First-principles data

Compound	System	Theory	Remark	Result
M-phase (P21/c) Hf0.5Zr0.5O2 (001) film with 6 layers of metal ions and vacuum on both sides	alternating planes of hafnium and zirconium, subjected to a biaxial strain of -3%, pristine surfaces	HSE06 on r²SCAN+rVV10 geometries	not checked against measurements; the k-mesh can miss a band edge	ionisation energy (face with the higher vacuum level) 8.37 eV; ionisation energy (face with the lower vacuum level) 8.26 eV; electron affinity (face with the higher vacuum level) 3.24 eV; electron affinity (face with the lower vacuum level) 3.14 eV; calculated band gap (counting any surface states) 5.12 eV
unsupported 8-cation-layer HfO2 (112) slab cleaved from the tetragonal P42/nmc phase	orientation given for a 3.6 × 3.6 × 5.2 Å bulk cell, top and bottom each with 3 × (O exchanged for 2 F) per 36 Å²	r²SCAN+rVV10	not checked against measurements; the film left that phase as it relaxed, and what it became depends on the search; the k-mesh can miss a band edge	ionisation energy (mean of both faces) 9.91 eV; electron affinity (mean of both faces) 4.58 eV; calculated band gap (counting any surface states) 5.34 eV